Computed values

DFT-r2SCAN predicts that an unsupported 1.33-nm-thick nanosheet with (111) faces, made of Ir (iridium) (Fm-3m) ([1-21] transport, 6 ML slab, 300 K) (remark: not checked against measurements) has a width-normalised Sharvin conductance GSh/W of 29.9 G₀/nm, a ballistic conductance per unit area of 1.74 ×10¹⁵ S/m², a ballistic conductance per unit area relative to bulk of 0.874 and a conductivity relative to bulk at the same constant relaxation time of 0.690.

RPBE on rescaled r²SCAN geometries predicts that an unsupported 1.12-nm-thick nanosheet with (110) faces, made of Mo (molybdenum) (Im-3m) (5 atomic layers thick, top surface covered by an ordered hydrogen overlayer at 7.1 atoms nm⁻², T = 300 K, current ∥ [1-1-1]) (remark: not checked against measurements) has a ballistic Landauer conductance per unit width at μ − EF = -0.2 eV of 15.5 G₀/nm, a ballistic Landauer conductance per unit width at μ − EF = -0.1 eV of 15.8 G₀/nm, a ballistic Landauer conductance per unit width at μ − EF = +0.1 eV of 18.7 G₀/nm and a ballistic Landauer conductance per unit width at μ − EF = +0.2 eV of 20.0 G₀/nm.

PBEsol + non-self-consistent spin-orbit coupling on rescaled r²SCAN geometries gives a free-standing 0.43 nm thick (0001) film of Ru (P63/mmc) (2 atomic layers, 300 K, current along [1-100]) (remark: not checked against measurements) a width-normalised Sharvin conductance GSh/W of 8.46 G₀/nm, a ballistic conductance per unit area of 1.55 ×10¹⁵ S/m², a ballistic conductance per unit area relative to bulk of 1.10 and a conductivity relative to bulk at the same constant relaxation time of 0.794.